Simulation summary

elementary step W(CO)4* + * → W(CO)3* + CO* on W(110) by rev-vdW-DF2 (remark: this method missed its lab check; a ligand is bound by another atom than usual) => reaction barrier measured from the adsorbed reactant 0.94 eV
elementary step CH3CH2CH2CH* + * → CH3CH2CH2C* + H* on Rh(100) by r2SCAN+rVV10//rev-vdW-DF2 (remark: not checked against measurements) => energy change of the surface reaction, each species adsorbed on its own -0.87 eV
vacant O site near the junction of HfO2 with the (001) surface of Ge, 0.4 Å into the amorphous HfO2 from interface 1, the upper (001) face of Ge against HfO2, at a site bonded to 2 Ge + 1 Hf by DFT-r2SCAN (remark: one site in one model; one charge is only metastable; includes a wider rearrangement of the stack; the same calculation in HSE06 missed its lab check) => trap energy E_T − E_V for the 0/-1 transition, referenced to the Ge valence band 0.72 eV, trap energy E_T − E_V for the -1/-2 transition, referenced to the Ge valence band 0.29 eV
RuO2 (P42/mnm), rutile-type structure, in tension along [110], other stresses relaxed by DFT-r2SCAN (remark: run without spin, though a magnetic state lies lower at the highest stress) => minimum eigenvalue of the acoustic tensor at 2.5% tensile strain 30.9 GPa